Computed values

Task: estimate the B2GP-PLYP-D3(BJ)//ωB97X-D3(BJ) result for H atom loss on electron ionization of gaseous C2H5Br leaving a rearranged CH2BrCH2⁺ cation and 2 free electrons (parent molecule: bromoethane) (remark: this method's mean absolute error is over its lab check's limit).
Answer: thermochemical threshold energy at 0 K 11.75 eV

Q: What does CCSD(T)//ωB97X-D3(BJ) give for the gas-phase ion-pair formation e⁻ + In(NCO)2 → In(NCO)⁺ + NCO⁻ + e⁻ (remark: not checked against measurements)?
A: The thermochemical threshold energy at 0 K is 7.45 eV.

Q: What does ωB97M-V//ωB97X-D3(BJ) give for the gas-phase dissociative ionization e⁻ + InMe(OSiMe3) → In(OSiMe3)⁺ + CH3 + 2 e⁻ (remark: not checked against measurements)?
A: The thermochemical threshold energy at 0 K is 9.07 eV.

Task: estimate the r²SCAN-D4//ωB97X-D3(BJ) result for the gas-phase dissociative ionization e⁻ + AlMe(SiH3) → AlMe + SiH3⁺ + 2 e⁻ (remark: not checked against measurements).
Answer: thermochemical threshold energy at 0 K 9.97 eV